Computed values

compound; space group; theory; remark; relative energy vs. the P63/mmc polymorph [meV atom⁻¹]
cubic boron nitride (BN); Fm-3m; MS2; doubtful: it includes the strain energy of another functional's geometry; 1891